crystal	space group	theory	mean spins with what they induce (Fe) [μB]
FeTlK2F6	P21/c	r2SCAN+U	5